Simulation summary

| Formula | Symmetry | System | Functional | Remark | Result |
|---|---|---|---|---|---|
| gahnite (zinc aluminate) | - | Rh atom occupying a Zn lattice site (Rh_{Zn}), substituted fraction x = 1/8 | DFT (LDA) | - | total spin magnetic moment of the cell 3 Bohr magnetons; maximum atom-resolved spin moment 2.179 Bohr magnetons |
| MgS | F-43m | neutral Mg vacancy, 54-atom cell | DFT-r2SCAN | - | total spin magnetic moment of the cell 2 Bohr magnetons; maximum atom-resolved spin moment 0.282 Bohr magnetons |
| RhPCl2 | - | Te atom occupying a P lattice site (Te_{P}) in a sheet, substituted fraction x = 1/9 | DFT (LDA) | doubtful: the moment doesn't fit the electron count, so bands are partly filled on this k-mesh | total spin magnetic moment of the cell 0.501 Bohr magnetons; maximum atom-resolved spin moment 0.068 Bohr magnetons |
| Cd5ZnS3Se3 | Cm | neutral vacancy on the Cd sublattice (V_{Cd}) (site 4 of 5), 24-atom supercell | r2SCAN+rVV10 | doubtful: the moment doesn't fit the electron count, so bands are partly filled on this k-mesh | total spin magnetic moment of the cell 1.571 Bohr magnetons; maximum atom-resolved spin moment 0.251 Bohr magnetons |
| scheelite-type strontium molybdate(VI) | - | Rh atom occupying a Mo lattice site (Rh_{Mo}), x_Rh = 25% | DFT-PBEsol | - | total spin magnetic moment of the cell 1 Bohr magnetons; maximum atom-resolved spin moment 0.359 Bohr magnetons |
| In7P2As3Sb2 | Cm | Fe substituting for In (site 1 of 7), 1 in 21 | PBEsol+SOC | doubtful: the moment doesn't fit the electron count, so bands are partly filled on this k-mesh | total spin magnetic moment of the cell 3.307 Bohr magnetons; maximum atom-resolved spin moment 2.807 Bohr magnetons; largest single-atom μ_orb (magnitude) 0.129 Bohr magnetons |
| Li2RhO2F | P-3m1 | neutral vacancy on the F sublattice (V_{F}), 54-atom supercell | DFT-PBEsol | - | total spin magnetic moment of the cell 0.910 Bohr magnetons; maximum atom-resolved spin moment 0.074 Bohr magnetons |
| UFe2P2 | P4/nmm | Mn atom occupying a Fe lattice site (Mn_{Fe}) (4-fold site), x_Mn = 12.5% | DFT-PBEsol | - | total spin magnetic moment of the cell 0.000 Bohr magnetons; maximum atom-resolved spin moment 0.000 Bohr magnetons |
| MgMnC2O6 | R-3 | Fe atom occupying a Mn lattice site (Fe_{Mn}), substituted fraction x = 1/4 | TASK | - | total spin magnetic moment of the cell 19 Bohr magnetons; maximum atom-resolved spin moment 4.669 Bohr magnetons |
| cinnabar (mercuric sulfide) | - | W atom occupying a Hg lattice site (W_{Hg}), substituted fraction x = 1/12 | DFT (LDA) | - | total spin magnetic moment of the cell 1.999 Bohr magnetons; maximum atom-resolved spin moment 1.107 Bohr magnetons |
| Cs4ZnAs2 | R-3m | neutral vacancy on the Cs sublattice (V_{Cs}) (4-fold site), 28-atom supercell | BLYP | doubtful | total spin magnetic moment of the cell 0.002 Bohr magnetons; maximum atom-resolved spin moment 0.000 Bohr magnetons |
| Ga2S2Te | I41md | Bi atom occupying a Te lattice site (Bi_{Te}), substituted fraction x = 1/8 | r2SCAN+D3(BJ) | - | total spin magnetic moment of the cell 1 Bohr magnetons; maximum atom-resolved spin moment 0.360 Bohr magnetons |